Calculated properties

Calculations on a neutral missing magnesium atom (v_Mg) in ordered Mg0.25Zn0.75Pd (space group P4/mmm) (32-atom supercell, referenced to the pure elements) with DFT (PBEsol) yield a ΔEf of 2.27 eV. With PET-MAD-S 1.6 (machine-learned potential), we obtain for a neutral P-on-As antisite (site 2 of 3) in In4Al2P3As3 (space group R3) (24-atom cell, from the pure elements) a ΔEf of -0.11 eV. With rev-vdW-DF2, we obtain for a neutral selenium interstitial (Se_i) in TaW3SSe7 (space group Pm) (24-atom supercell, referenced to the pure elements) (remark: doubtful: it includes the strain energy of another functional's geometry) a ΔEf of 3.13 eV. With r²SCAN+D4, we obtain for a neutral antimony interstitial (Sb_i) in ordered GaAs0.8Sb0.2 (space group I-4) (40-atom supercell, referenced to the pure elements) (remark: doubtful: it includes the strain energy of another functional's geometry) a ΔEf of 4.15 eV. Calculations on neutral interstitial hydrogen (H_i) in Zn3Sn2O7 (space group Cmc21) (48-atom supercell, referenced to the pure elements) with DFT (r2SCAN) yield a ΔEf of 0.86 eV. With SOGGA, we obtain for neutral gallium on the aluminum site (Ga_Al) (10-fold site) in Ca2Ga2Al5 (space group P4/mmm) (36-atom supercell, referenced to the pure elements) a ΔEf of -0.17 eV. Calculations on a neutral H vacancy in RbGaBiH (space group P3m1) (36-atom cell, from the pure elements) with MACE-MPA-0 (machine-learned potential) yield a ΔEf of 0.52 eV. With SevenNet-l3i5 (machine-learned potential), we obtain for a neutral missing iron atom (v_Fe) (site 2 of 3) in Fe7Ir (space group I4/mmm) (32-atom simulation cell, Ir-rich chemical potentials) a ΔEf of 1.23 eV.